Calculated properties

We ran LDA on In2Al5Sb4As3 (R3m) and found that its CBM effective mass is 0.05 mₑ.
We ran mBEEF on HfTi2S5Se (P3m1) (with the lattice vectors of HfZr2S5Se) and found that its computed E_gap is 0.36 eV.